optB86b-vdW run on 2H-CdI2 (space group P-3m1) finished: theoretical density = 5.66 g/cm3 [measured: density = 5.67 g/cm³ (α (C6))]